CdZnSi<sub>2</sub>O<sub>6</sub> (space group R3), (0001) plane strained biaxially by +1.5% by GLLB-SC -> effective mass of electrons 0.36 m_0
LaYGa<sub>2</sub>O<sub>6</sub> (space group I-42m) by MACE-MPA-0 (machine-learned potential) -> lowest ω<sub>opt</sub>(Γ) (< 0 if imaginary) -179.2 cm-1
TaNbO<sub>5</sub> (space group I4mm) by r²SCAN (remark: doubtful: it includes the strain energy of another functional's geometry) -> ΔE<sub>f</sub> -2.76 eV atom⁻¹
chromium triiodide (CrI<sub>3</sub>), two-dimensional (2D) nanosheet by PBEsol -> valence band maximum below the vacuum level 5.65 eV
Ruddlesden-Popper Sr<sub>2</sub>MoO<sub>4</sub>, uniaxially strained by +2.4% along [110] by PBEsol -> cell volume per atom 13.8 Å³ per atom
cubic strontium ferrate(IV), at the lattice parameters of BaFeO<sub>3</sub> by PW91 -> density of states N(E) averaged over approximately E<sub>F</sub> ± 0.2 eV 0.216 states/eV per atom, spin polarisation of the electronic states near the Fermi level -15.42 %, highest spin moment of any atom 2.962 μB; vs experimental value: unstrained SrFeO3 (cubic perovskite, Pm-3m): ordered moment = 2.7 μB (for Fe, spiral order, near-stoichiometric oxygen)
ZnGeN2 (space group Pmc21) by PET-OMat-S (machine-learned potential) -> energy relative to the Pna21 ordering 23.98 meV/atom
CuZr (space group Cmcm), (100) plane strained biaxially by +1.5% by PBEsol -> cell volume per atom 17.1 Å³ per atom
FeCuIr<sub>4</sub>Se<sub>8</sub> (space group F-43m), uniaxially strained by +1% along [001] by PBE (remark: not the ground state) -> net spin moment 0.29 Bohr magnetons per atom
HfGe<sub>2</sub>SiO<sub>8</sub> (space group P3), (0001) plane strained biaxially by -1.2% by PBE -> lattice parameter a 5.338 Å, unit-cell edge length c 9.492 Å, crystallographic density D<sub>x</sub> 3.402 g cm⁻³, nearest-neighbor distance averaged over all atoms 1.715 Å, shortest Ge nearest-neighbour distance 1.735 Å, maximum distance from Ge to its first-shell neighbors 1.769 Å
beryllium fluoride (BeF<sub>2</sub>) (space group Fm-3m) by GW (G0W0 from PBE) -> calculated minimum direct band gap 10.98 eV
HfPd5 (space group F-43m), at 10 GPa by MS2 -> density of states N(E) averaged over approximately E<sub>F</sub> ± 0.2 eV 0.599 states/eV per atom
GaAl<sub>2</sub>B<sub>3</sub>N<sub>6</sub> (space group P-6m2) by r²SCAN -> effective mass of electrons 0.86 m_0
TaNbCN (space group Pmm2), (010) in-plane biaxial strain of +2.4%, no out-of-plane cell relaxation by PBEsol -> density of states N(E) averaged over approximately E<sub>F</sub> ± 0.2 eV 0.559 states/eV per atom, Fermi velocity averaged over the Fermi surface 3.608 10⁵ m/s, strain-induced change in total energy 30.89 meV/atom, half-trace of the in-plane stress tensor (compression negative) 17.66 GPa
2H-lead(II) iodide (space group P-3m1), (0001) in-plane biaxial strain of -2.25%, no out-of-plane cell relaxation by r2SCAN+D3(BJ) -> strain-induced change in total energy 5.162 meV/atom, half-trace of the in-plane stress tensor (compression negative) -0.900 GPa
α-molybdenum disilicide, (110) plane strained biaxially by -2% by CHGNet 0.3.0 (machine-learned potential) -> strain-induced change in total energy 11.71 meV/atom, half-trace of the in-plane stress tensor (compression negative) -6.914 GPa
ordered Sc<sub>0.5</sub>Al<sub>0.5</sub>N (space group P3m1) by mBJ -> calculated energy band gap 4.14 eV
strontium hafnate (SrHfO<sub>3</sub>) (space group P4/mbm) by PBEsol -> ΔE<sub>f</sub> -3.50 eV atom⁻¹; vs experimental value: SrHfO3 (monoclinic): formation enthalpy = -1827 kJ/mol
ordered Ge<sub>1.5</sub>Si<sub>1.5</sub>N<sub>4</sub> (space group C2), uniaxially strained by +1% along [100] by GLLB-SC (remark: doubtful) -> directional harmonic mean hole mass ⟨1/m<sub>h</sub>*⟩⁻¹ 1.661 m_0
Nb<sub>3</sub>W<sub>3</sub>Co<sub>6</sub>Pt (space group Cm) by PET-OMat-S (machine-learned potential) -> compression modulus 225 GPa
Cu<sub>2</sub>AlGaO<sub>4</sub> (space group P-3m1), (10-10) plane strained biaxially by -2.4% by SevenNet-l3i5 (machine-learned potential) -> strain-induced change in total energy 16.85 meV/atom, half-trace of the in-plane stress tensor (compression negative) -10.84 GPa
HfTa<sub>4</sub>W<sub>2</sub>C<sub>7</sub> (space group R3m), (0001) plane strained biaxially by +1.5% by PET-OMat-S (machine-learned potential) -> strain-induced change in total energy 8.379 meV/atom, half-trace of the in-plane stress tensor (compression negative) 7.906 GPa
iron(III) bromide (FeBr<sub>3</sub>) (space group R-3), (0001) plane strained biaxially by -1.2% by rVV10 -> lattice parameter a 6.402 Å, unit-cell edge length c 17.97 Å, crystallographic density D<sub>x</sub> 4.616 g cm⁻³, nearest-neighbor distance averaged over all atoms 2.483 Å, shortest Fe nearest-neighbour distance 2.483 Å, maximum distance from Fe to its first-shell neighbors 2.649 Å; vs experimental value: unstrained FeBr3 (hexagonal, R-3): density = 4.5 g/cm³; unstrained FeBr3 (α-TiCl3 type, R-3): a = 6.42, c = 18.4 Å (X-ray diffraction)
Sn<sub>2</sub>GeSiO<sub>8</sub> (space group C2) by MACE-MPA-0 (machine-learned potential) -> cell volume per atom 18.2 Å³ per atom